Simulation summary

Q: What does RPBE give for Sn at the Ir/TaN coincidence phase boundary, (111) plane of Ir against the Ta-terminated (0001) plane of WC-type TaN (area per solute 1.02 nm², supercell with 16:13 surface cells, rotation angle 13.9°, in-plane strains in TaN of 2.7% and 2.7%) (remark: not checked against measurements; an idealized interface, with no sites tried inside the TaN)?
A: The solute segregation energy to the lowest-energy site from a substitutional site in bulk Ir (negative if bound) is -0.42 eV.

Q: What does B2GP-PLYP-D3(BJ)//ωB97X-D3(BJ) give for the gas-phase dissociation MnCp(C2Me2)(CO) → Mn(C2Me2)(CO) + Cp (C2Me2: 2-butyne) (remark: not checked against measurements; a ground state's spin is unsure; spin-contaminated)?
A: The bond dissociation energy (BDE) at 0 K is 3.82 eV.

Q: What does DFT (r2SCAN) give for an O atom (bonded to 1 In and 2 Ga; 3.91 Å from the defect) at interstitial H (charge -1; as a hydroxyl; nearest metals Zn at 2.4 Å, Zn at 2.5 Å, In at 2.6 Å, Ga at 2.9 Å and Ga at 3.3 Å) in amorphous In-Ga-Zn-O (In:Ga:Zn = 2:3:1) (remark: such values missed their lab check; a learned potential made the glass; metals trap two of the electrons, and in HSE06 such forms are almost never as stable as charge +1; includes a lasting rearrangement of the glass)?
A: The oxygen-17 quadrupolar coupling C_Q is 5.97 MHz and the quadrupole asymmetry parameter η is 0.24.

Q: What does r2SCAN+rVV10 give for an O atom (bonded to C, and to Al of the surface; O-C 1.21 Å, O-surface Al 1.87 Å; one of 2 alike) of intact adsorbed W(CO)6 on clean AlN(10-10) (at a coverage of 1.08/nm²) (remark: at best metastable, as a reacted form is lower; a bond of the surface opens)?
A: The vertical offset Δz from the highest non-H atom of the pre-adsorption surface is 1.9 Å.

Task: estimate the HISS result for a Si dangling bond (backed by two Si and one Ge, a centre of the Pb family) near the interface of SiO2/Si0.5Ge0.5(001) strained to Si (0.9 Å into the Si0.5Ge0.5 from interface 1, total charge 0, reaction: Si-H + HF → Si-F + H2) (remark: one path at one site in one model; not checked against measurements).
Answer: forward reaction barrier 1.75 eV

Q: What does DFT (r2SCAN) give for cation-anion co-doped m-Hf0.5Zr0.5O2 (P21/c), Y on 3.12% of cation sites, F on 1.56% of anion sites (zero pressure, one Zr16Hf15YO63F SQS) (remark: not checked against measurements)?
A: The shortest edge length of the pseudo-cubic unit cell is 5.147 Å, the pseudocubic lattice parameter bpc, with apc ≤ bpc ≤ cpc is 5.209 Å and the largest pseudocubic lattice parameter is 5.323 Å.

Q: What does r2SCAN-D4//ωB97X-D3(BJ) give for the reactant complex of the gas-phase oxidative addition Rh(MeCp) + CH3OH → RhH(CH3O)(MeCp) (triplet) (remark: not checked against measurements)?
A: The enthalpy at 298 K with respect to the infinitely separated reactants is -78.0 kJ/mol.

Task: estimate the DFT (LDA) result for Hf0.5Zr0.5O2:Y,P (6.25 and 6.25 cat%, respectively) in the monoclinic P21/c phase (zero pressure, one Hf14Zr14Y2P2O64 SQS) (remark: not checked against measurements).
Answer: total energy difference with respect to the polar Pca2_1 polymorph -40.4 meV per formula unit

Q: What does r2SCAN+rVV10 give for the reaction Si-O + H2 → Si-H + H-O of one molecule with one Si-O bond in a-SiOₓ (x = 1.5, Si44O66 model) (at one 1.65 Å bond picked for a low product, with the attacked Si bonded to 2 O and 2 Si, and the leaving O to 2 Si at an angle of 153° to the bond) (remark: this method missed its lab check on reaction energies; the glass is a bond-switching model)?
A: The G(products) − G(reactants) at 25 °C with each gas at 1 bar is 1.11 eV, the G(products) − G(reactants) at 400 °C with each gas at 1 bar is 1.56 eV and the G(products) − G(reactants) at 900 °C with each gas at 1 bar is 2.14 eV.

Q: What does HSE06 on r2SCAN geometries give for an In atom (bonded to 5 O; 3.86 Å from the defect) at an O vacancy holding one H (charge -1; as H on metal; the missing O was bonded to 2 Ga and 1 Zn; nearest metals Ga at 1.6 Å, Zn at 1.7 Å, Ga at 1.9 Å, Ga at 2.9 Å and Zn at 3.4 Å) in amorphous In-Ga-Zn-O (In:Ga:Zn = 1:3:2) (remark: such values missed their lab check, which had only other elements; a learned potential made the glass; it may ionize in a larger cell; metals trap two of the electrons, and in HSE06 such forms are almost never as stable as charge +1)?
A: The nuclear quadrupole interaction constant C_Q(¹¹⁵In) is 285 MHz.

Task: estimate the r2SCAN on HSE06 geometries result for Co on Ge's site in rutile GeO2 in P42/mnm (charge -2, spin 3/2, about D2h symmetry, nucleus: Ge with 6 O at 1.81 to 1.96 Å, 3.4 Å from the atom with the most spin, mean of 4 alike) (remark: the isotropic part lacks core polarization).
Answer: isotropic ⁷³Ge hyperfine constant -1.23 MHz and ⁷³Ge anisotropic hf coupling A_aniso (A∥ = A_iso + 2A_aniso) -0.07 MHz

Task: estimate the hybrid DFT (HSE06) result for V_Ga near the interface of SiO2 on the polar faces of Al0.25Ga0.75N (depth 5.8 Å into Al0.25Ga0.75N from interface 1 (metal-face Al0.25Ga0.75N(0001)/SiO2 interface), bonded to 4 N) (remark: one site in one model; the defect moves or rebonds away from this site; not converged with the cell's size; an unsure charge correction; this method missed its lab check).
Answer: vertical CTL from q = +4 to q = +3 with respect to the Al0.25Ga0.75N VBM 0.99 eV, energy gained by relaxing the defect in charge state +3 from the geometry of charge state +4 0.70 eV, vertical CTL from q = +3 to q = +4 with respect to the Al0.25Ga0.75N VBM -0.38 eV, energy gained by relaxing the defect in charge state +4 from the geometry of charge state +3 0.67 eV and configuration-coordinate difference ΔQ between the +4 and +3 charge states 2.5 amu^½ Å

Task: estimate the r2SCAN+rVV10 result for a Hf atom (bonded to 4 Cl, and to 5 Cu of the surface) of intact adsorbed HfCl4 on clean Cu(100) (at a coverage of 0.99/nm²).
Answer: Hf–Cl bond length 2.45 Å, closest Hf–Cu contact distance to the surface 2.42 Å, Hf-Cu bond length to surface (max) 3.21 Å and vertical offset Δz from the highest non-H atom of the pre-adsorption surface 2.1 Å

Task: estimate the harmonic transition-state theory on r2SCAN+rVV10//rev-vdW-DF2 result for the reaction Ru(cyclo[CH2CHCHCHCHCH])* → Ru* + cyclo[CH2CHCHCHCHCH]* on Ru(10-11) (remark: the same calculation in rev-vdW-DF2 missed its lab check on barriers; an adsorbate's ring lies on the surface, and has nearly left its metal; the barrier may be too low, as DFT didn't follow the whole path).
Answer: log10 of the forward rate coefficient in s⁻¹ at 200 °C 5.9, log10 of the forward rate coefficient in s⁻¹ at 300 °C 7.2 and log10 of the forward rate coefficient in s⁻¹ at 400 °C 8.0

Task: estimate the DFT (r2SCAN) result for GB diffusion of Al in fcc Rh, Σ9 (221)[1-10] symmetric tilt boundary (remark: this method missed its lab check).
Answer: migration energy of the Al–vacancy pair on Rh sites along [1-10] 0.92 eV, migration energy of the Al–vacancy pair on Rh sites along [11-4] 0.99 eV, Al interstitial(cy) migration barrier along [1-10] 0.76 eV and Al interstitial(cy) migration barrier along [11-4] 2.14 eV

Task: estimate the r2SCAN+rVV10 result for a shorted capacitor with O-ended RuO2(100) electrodes on both sides of monoclinic (P21/c) Hf0.5Zr0.5O2 (001) (8 cation planes thick, ordered alloy, clamped to the polar phase's lattice, twofold axis a along the polar phase's long axis, rutile RuO2 strained to fit the film, abrupt single-domain model) (remark: not checked against measurements; an energy is sensitive to spin; the reference film became distorted at an interface).
Answer: change in the capacitor's total energy on going from the polar film to this phase 10 meV per formula unit and contribution of both interfaces and the field to the energy difference from the polar capacitor 0.43 J/m²

Task: estimate the HISS result for B on Si's site with added H near the interface of Si3N4 on Si(001) (0.7 Å into the Si from interface 1) (remark: one site in one model; includes a wider rearrangement of the stack; not checked against measurements).
Answer: ΔE_pass (molecular H2 reference, EF at Si midgap, negative if exothermic) -0.80 eV

Task: estimate the HSE06 on r2SCAN geometries result for anatase TiO2 (I41/amd) with a 6.25% Ce fraction on the Ti sublattice (1.8×10²¹ cm⁻³) (neutral dopants in a periodic supercell, undoped r2SCAN lattice parameters, without SOC) (remark: not checked against measurements).
Answer: mean energy of the Ce f level in the conduction band (above the valence band edge) 4.62 eV, bottom of the Ce f level in the conduction band (above the valence band edge) 4.45 eV, top of the Ce f level in the conduction band (above the valence band edge) 4.95 eV, filling of the Ce f level in the conduction band 0.0 % and share on Ce of the Ce f level in the conduction band 59 %

Q: What does r2SCAN+rVV10//rev-vdW-DF2 give for the elementary step Si3H8* → SiH3SiHSiH3* + H* on the Cp-precovered (4.0 per nm²) Si-terminated CoSi2(111) surface (periodic surface cell of 1.49 square nanometres) (remark: the same calculation in rev-vdW-DF2 missed its lab check on clean surfaces' barriers; the layer has a lower arrangement that the search missed; the barrier may be too high, as the path starts above the reactants' lowest state)?
A: The forward barrier Ea,fwd, referenced to the adsorbed reactant is 1.71 eV and the TS energy vs. gas-phase reactant is 1.02 eV.

Q: What does DFT (r2SCAN) give for an O atom (bonded to 3 Ga; 3.49 Å from the defect) at interstitial H (charge +1; as a hydroxyl; nearest metals Ga at 2.4 Å, Ga at 2.5 Å, Ga at 2.8 Å, Ga at 3.0 Å and Ga at 3.1 Å) in Ga2O3 in the amorphous phase (remark: such values missed their lab check; a learned potential made the glass; includes a lasting rearrangement of the glass)?
A: The oxygen-17 quadrupolar coupling C_Q is 4.52 MHz and the quadrupole asymmetry parameter η is 0.28.

Q: What does HSE06-D3(BJ)//r2SCAN+rVV10 give for the reaction AsH2C(CH3)3(g) → AsHC(CH3)3* + H* (dissociative adsorption; AsHC(CH3)3 goes to the Ge atom and H to the Sn atom) at neighbouring atoms of two dimers in one row (bare Ge and bare Sn) on 2×1 reconstruction of the clean Ge(001) surface (2.56 nm² simulation cell) (remark: not checked against measurements)?
A: The E_ads before reaction (negative = bound) is -1.47 eV and the reaction energy with the separated reactants as the zero of energy, to the product is -1.38 eV.

Q: What does r2SCAN+rVV10//rev-vdW-DF2 give for solid Mg(C14H29N2Si)2 (C14H29N2Si has SMILES C[Si](C)(CN1CCCCC1)[N-]C1CCCCC1) (molecular crystal in the P2/c structure, primitive cell of 4 formula units) (remark: the same calculation in rev-vdW-DF2 missed its lab check on differences between like compounds)?
A: The static-lattice sublimation energy is 178.5 kJ/mol and the enthalpy of sublimation at 298 K, estimated as the static sublimation energy minus 2RT is 173.6 kJ/mol.

Task: estimate the DFT (r2SCAN) result for Mo substituting for Si at the coincidence interface of C54 TiSi2(001) with Si-terminated 3C-SiC(111) (substituting for Si 3.3 Å from the interface plane, one solute atom per 0.59 nm², matched at 3:7 surface cells, rotated by 10.7°, SiC strained by 1.6% and 1%, with a the shortest axis and c the longest) (remark: not checked against measurements; an idealized interface, with no sites tried inside the SiC).
Answer: E_seg vs. substitutional solute in bulk TiSi2 (E_seg < 0: segregation favored) -1.11 eV

Task: estimate the hybrid DFT (HSE06) result for the C_S + C_S defect pair, side by side in one S plane, in free-standing 1L 2H-WS2.
Answer: stable charge state at midgap Fermi level 0.00 e, highest accessible stable charge state q 0.00 e and lowest stable charge state -1 e